Formula  Space group  System  Method  Remark  Result
Pd diffusion along the Cu(111)/Si-terminated 3C-SiC(111) coincidence interface  -  surface cell ratio 13:9, misorientation 13.9°, ε1 = -1.4% and ε2 = -1.4% in SiC  PBEsol  the same calculation in r2SCAN missed its lab check; an idealized interface  energy penalty for substitutional occupancy by Pd relative to its most stable state there 0.00 eV; energy difference between the substitutional Pd–vacancy pair on Cu sites and the most stable state of Pd there 1.03 eV
amorphous indium gallium zinc oxide with an atomic ratio of In:Ga:Zn = 2:3:1  -  Zn atom (with a share of the trapped electrons; neighbours O at 1.96 and 2.02 Å; H at 1.84 Å; nearest metal Ga at 2.46 Å; 1.58 Å from the defect) at an O vacancy holding one H (charge -1; as H on metal; the missing O was bonded to 1 In, 2 Ga and 1 Zn; nearest metals Zn at 1.6 Å, Ga at 2.0 Å, Ga at 2.1 Å, In at 2.5 Å and Ga at 2.9 Å)  HSE06 ΔSCF on r2SCAN geometries  not checked against measurements; a learned potential made the glass; it may ionize in a larger cell; metals trap two of the electrons, and in HSE06 such forms are almost never as stable as charge +1; without the cell's charged background, about 0.2 eV higher per unit of positive charge  zinc 2p core-level binding energy minus its mean value in the film without defects 0.20 eV
the gas-phase protolysis Ir(EtCp)(CO)2 + HCOOH → Ir(HCOO)(CO)2 + EtCpH  -  EtCpH: 1-ethylcyclopentadiene  PW6B95-D3(BJ)//ωB97X-D3(BJ)  the same calculation in ωB97M-V missed its lab check on transition metals' reaction enthalpies  H(products) − H(reactants) at 298 K 69.7 kJ mol⁻¹
V_N–S complex near the Si$_3$N$_4$/polar GaN interface  -  1.4 Å from the Si$_3$N$_4$/Ga-face GaN(0001) interface (interface 1), on the GaN side  HISS  one site in one model; not checked against measurements  binding energy E$_b$ referenced to an isolated S atom, positive for a bound state, with the defect charge unchanged at +1 4.94 eV; sulfur binding energy referenced to the free atom (Fermi energy at the GaN valence-band maximum, positive if favourable) 3.21 eV; binding energy with respect to free atomic sulfur for a mid-gap Fermi level in GaN (positive means favourable) 4.94 eV
cubic Y2O3  Ia-3  F on O's site next to N on O's site, charge 0  r2SCAN  -  mean Bader charge per atom for 2 Y atoms lying 1.8 Å from the defect center 2.15 e; net Bader charge of one oxygen atom located 2.8 Å from the centre of the defect -1.47 e; net Bader charge of one oxygen atom located 2.9 Å from the centre of the defect -1.47 e; net Bader charge of one oxygen atom located 3.0 Å from the centre of the defect -1.47 e; net Bader charge of one oxygen atom located 3.1 Å from the centre of the defect -1.46 e; net Bader charge of one yttrium atom located 3.2 Å from the centre of the defect 2.21 e
Ga-Zn-O in the amorphous phase (Ga:Zn at. ratio 1:1)  -  Zn atom (with a share of the trapped electrons; neighbours O at 1.89, 1.93 and 2.18 Å; nearest metal Ga at 2.40 Å; 4.86 Å from the defect) at interstitial H (charge -1; as a hydroxyl; nearest metals Zn at 2.4 Å, Ga at 2.4 Å, Zn at 2.4 Å, Zn at 2.6 Å and Ga at 3.2 Å)  r2SCAN ΔSCF  not checked against measurements; a learned potential made the glass; metals trap two of the electrons; includes a lasting rearrangement of the glass; without the cell's charged background, about 0.2 eV higher per unit of positive charge  zinc 2p core-level binding energy minus its mean value in the film without defects -0.42 eV
Si$_2$Cl$_6$* dissociation to SiCl$_2$SiCl$_3$* and Cl* on the Co/Si-terminated CoSi(100) surface at a preadsorbed CH$_2$CHCH$_2$ coverage of 2.6 nm⁻²  -  slab area 1.17 × 10⁻¹⁴ cm² per cell  r2SCAN+rVV10//rev-vdW-DF2  the same calculation in rev-vdW-DF2 missed its lab check on clean surfaces' barriers; it may split as it lands; the slab's lower magnetic state isn't used  forward activation barrier from the adsorbed reactant 0.33 eV
N substituting for O near the a-Al$_2$O$_3$/a-In$_3$GaZn$_2$O$_8$ interface  -  6.9 Å deep in the a-In$_3$GaZn$_2$O$_8$ layer measured from interface 1, bonded to 1 Ga, 1 In and 2 Zn  HSE06  one site in one model; this method missed its lab check  Fermi contact coupling of 14N at the atom carrying the most spin, charge state +3 18.3 MHz
decomposition of AlH(CH$_3$)$_2$* to AlH(CH$_3$)* + CH$_3$* on Cl-covered Al/Co-terminated CoAl(110) at 6.6 Cl/nm²  -  slab area 0.91 × 10⁻¹⁴ cm² per cell  harmonic transition-state theory on r2SCAN+rVV10//rev-vdW-DF2  the same calculation in rev-vdW-DF2 missed its lab check on clean surfaces' barriers; the barrier may be too high, as the path starts above the reactants' lowest state; the slab's lower magnetic state isn't used; further bonds break past the saddle  log10 k$_f$(200 °C) in s⁻¹ 8.0; log10 k$_f$(300 °C) in s⁻¹ 8.6; log10 k$_f$(400 °C) in s⁻¹ 9.1; common logarithm of the reaction probability per surface collision from the gas phase at 300 °C, layer blocking not included 0.0
bare Ru(0001)  -  band of the antisymmetric Mo-Cl stretch of Cl bonded to Mo and Ru (one mode per cell) at the reacting site after the step MoCl4* → MoCl3* + Cl* (earlier: MoCl5 dissociates at its bond to Cl), 1.0 nm² cell  PBEsol  not checked against measurements; the product may have lower forms  out-of-plane IR intensity per cell 0.8 km/mol
homogeneous gas reaction RhH(CO)$_4$ + Cl → Rh(CO)$_4$ + HCl (abstraction by Cl)  -  -  r2SCAN-D4//ωB97X-D3(BJ)  the same calculation in ωB97M-V missed its lab check on activation energies  enthalpy of activation at 298 K (doublet pathway, from separated reactants) -77.4 kJ mol⁻¹
MgF2(110)  -  reaction Mg* + 2 F* + 2 CF3COOH(g) → Mg vacancy + Mg(CF3COO)2(g) + 2 HF(g) at a top Mg atom (originally bonded to 5 F), 1.58 nm² cell  r2SCAN+rVV10  this method missed its lab check on which materials etch  overall energy of reaction per atom etched 5.26 eV
bare monoclinic-phase HfO$_2$ ($\bar{1}$11) substrate  -  C atom (bonded to H, C and S; one of 2 alike) of intact adsorbed thiophene, at a coverage of 0.76/nm²  r2SCAN ΔSCF on r2SCAN+rVV10 geometries  not checked against measurements  core-level C 1s binding-energy shift (relative to C bonded to H, C and S in gaseous thiophene) -0.35 eV; initial-state part of the C 1s shift (relative to C bonded to H, C and S in gaseous thiophene) 0.99 eV; final-state (screening) part of the C 1s shift (relative to C bonded to H, C and S in gaseous thiophene) -1.34 eV
Ga$_2$O$_3$ in the amorphous state  -  Ga atom (bonded to 4 O; 3.90 Å from the defect) at an O vacancy (charge 0; the missing O was bonded to 3 Ga; nearest metals Ga at 1.6 Å, Ga at 1.7 Å, Ga at 1.8 Å, Ga at 3.2 Å and Ga at 3.4 Å)  r2SCAN  such values missed their lab check; a learned potential made the glass  NQCC C_Q for Ga-71 -19.3 MHz; asymmetry parameter of the nuclear quadrupole interaction 0.81
the reaction CH3CH(CH3)OH* → CH3C(CH3)OH* + H* on Mo(110) precovered with 1.7 C6H6 per nm²  -  1.75 nm² cell  harmonic transition-state theory on optB88-vdW//rev-vdW-DF2  the same calculation in rev-vdW-DF2 missed its lab check on clean surfaces' barriers; may be too fast, as any rise to the separated fragments isn't counted  log10 k$_f$(200 °C) in s⁻¹ 3.9; log10 k$_f$(300 °C) in s⁻¹ 5.5; log10 k$_f$(400 °C) in s⁻¹ 6.6
MgO  -  Sc-vacancy pair (Sc$_{Mg}$–V$_{Mg}$), global-minimum configuration found for each charge state  r2SCAN  the supercell may bias an open shell's anisotropy; not checked against measurements  min. slope of formation energy vs. (001) biaxial tensile strain across orientational variants of the defect, q = +1, E$_F$ = VBM -65 meV/%; maximum dE_f/dε over defect orientations for biaxial tensile strain in the (001) plane, q = +1, E$_F$ at the VBM -59 meV/%; strain derivative of the defect formation energy for uniaxial stress along [110] (tensile strain positive), charge state +1, E$_F$ at the VBM, minimum over defect orientations -32 meV/%; strain coefficient of the formation energy (tension positive) for uniaxial loading along [110] with free lateral relaxation, most positive over orientations, charge +1, Fermi level at E$_V$ -24 meV/%
monoclinic ZrO2  P21/c  N on O's site next to N on O's site, charge -1, spin 1/2, on the O site with 4 Zr at a mean 2.21 Å and the O site with 4 Zr at a mean 2.21 Å, about Ci symmetry, nucleus: Zr with 6 O at 2.05 to 2.30 Å and 1 N at 2.18 Å, 2.18 Å from the atom with the most spin, mean of 2 alike  HSE06  this charge is never the stable one  f-orbital spin population in the atom's PAW sphere 0.001 electrons
the aqueous oxidation of the Ga-As bond of Ga(OH)2(H2O)-AsH2 (a cluster model of GaAs) by H2O2  -  6 further explicit waters, etchant at 1 mol/L, multistep oxidation  B3LYP-D4/C-PCM  this method missed its lab check; the metal has fewer neighbors than in many solids, so may react far more easily than its film; the metal may hold too few waters; ωB97M-V's barriers on metals are below measured ones  Gibbs free energy at 25 °C of the upper point relative to the lower point (points taken from the ωB97M-V barrier) 91.5 kJ mol⁻¹
amorphous indium gallium zinc oxide with an atomic ratio of In:Ga:Zn = 5:1:6  -  O atom (of a hydroxyl; neighbours Zn at 1.96 Å (which has 4 O), Ga at 2.15 Å (5 O), In at 2.31 Å (5 O); H at 0.991 Å; 0.99 Å from the defect) at interstitial H (charge -1; as a hydroxyl; nearest metals Ga at 2.4 Å, In at 2.5 Å, Ga at 2.5 Å, Zn at 2.6 Å and Zn at 2.6 Å)  HSE06 on r2SCAN geometries  such values missed their lab check; a learned potential made the glass; it may ionize in a larger cell; metals trap two of the electrons, and in HSE06 such forms are almost never as stable as charge +1; includes a lasting rearrangement of the glass  ¹⁷O QCC (C_Q) -5.12 MHz; asymmetry parameter of the nuclear quadrupole interaction 0.62
scandium-doped HfO$_2$ in the polar Pca2_1 phase, Sc on 12.5% of cation sites with compensating V_O on 3.12% of O sites  -  (111) film under 0% biaxial strain, one quasirandom Hf$_{28}$Sc$_4$O$_{62}$ supercell, lowest of the unconstrained polarization-reversal paths found, 32 f.u. reversed  LDA  not checked against measurements  ferroelectric switching barrier 23.7 meV per formula unit
gas-phase reaction of Rh(CH$_2$CHCH$_2$)(CO)$_2$ with N$_2$H$_4$ giving the oxidative-addition product Rh(CH$_2$CHCH$_2$)(NH$_2$)$_2$(CO)$_2$  -  -  ωB97X-D3(BJ)  a species has a lower, rearranged form  entropy of reaction at 298 K and 1 bar -164.8 J/(mol K); zero-point vibrational energy contribution to the heat of reaction -0.6 kJ mol⁻¹
tetragonal SrTiO$_3$  -  Al-F pair (Al$_{Ti}$–F$_{O}$), charge +1, spin 1/2, on the O site with 4 Sr and 2 Ti at a mean 2.49 Å, about C1 symmetry, nucleus: O with 1 Al at 1.88 Å, 1 Ti at 1.90 Å and 3 Sr at 2.75 to 2.80 Å, 2.71 Å from the atom with the most spin  HSE06  some of the distortion may be the host's own  oxygen-17 hyperfine interaction tensor eigenvalue closest to zero 1.18 MHz; ¹⁷O A-tensor eigenvalue of intermediate magnitude 1.39 MHz; ¹⁷O HFC principal value A$_{ii}$ (greatest in magnitude) -6.74 MHz; core spin-polarisation contribution to A$_{iso}$(¹⁷O) 2.21 MHz
the aqueous cleavage of the Zr-O bond of Zr(OH)3-OZr(OH)3 (a cluster model of ZrO2) by HO2⁻ (keeping its O-O bond)  -  3 further explicit waters, etchant at 1 mol/L, a path on which the metal first binds the new group  ωB97M-V/C-PCM//B3LYP-D4  this method missed its lab check; includes the metal's uptake of water; the metal may hold too few waters; forms with a further bridge, which can be much lower, were left out  ΔG$_{RC}$ relative to isolated reactants (T = 25 °C) -142.0 kJ mol⁻¹; free energy of the Zr–O bond-forming transition state TS1 relative to the isolated reactants at 25 °C -128.6 kJ mol⁻¹; Gibbs free energy of the first intermediate (bond intact, new non-water ligand on the metal) relative to the separated reactants at 25 °C -180.2 kJ mol⁻¹; free energy of intermediate 2, with the bond unbroken and a new non-aqua ligand on the metal centre, relative to the isolated reactants at 25 °C -177.5 kJ mol⁻¹; free energy of the H-transfer transition state TS3 relative to the isolated reactants at 25 °C -138.8 kJ mol⁻¹; G$_{rel}$ of intermediate 3 (bond intact, new non-H2O ligand on metal, zero at separated reactants, 25 °C) -192.9 kJ mol⁻¹
cubic In$_2$O$_3$  -  Al-N pair (Al$_{In}$–N$_{O}$), charge +2, spin 1/2, on the In site with 6 O at a mean 2.19 Å, about C1 symmetry, nucleus: O with 1 Al at 1.96 Å and 3 In at 2.17 to 2.22 Å, 2.82 Å from the atom with the most spin  HSE06  -  isotropic ¹⁷O HFCC -9.58 MHz; electron–nuclear dipolar coupling constant T for ¹⁷O (A∥ = A$_{iso}$ + 2T) -3.70 MHz; ¹⁷O quadrupole coupling constant -1.27 MHz; nuclear quadrupole coupling asymmetry η 0.88; local spin population from Voronoi analysis 0.021 electrons; s contribution to the site's PAW-sphere spin magnetisation 0.001 electrons